Compound & Space group & Theory & Remark & Formation energy referenced to the R3m phases of KNbO$_3$ and CsNbO$_3$ [meV atom⁻¹] \\
\hline
Nb$_2$KCsO$_6$ & R3m & r²SCAN+D3(BJ)-ATM & doubtful: the cell and its end members may not have kept one structure & 27.04 \\
Nb$_3$K$_2$CsO$_9$ & P3m1 & HSE06 & doubtful: it includes the strain energy of another functional's geometry & 20.13 \\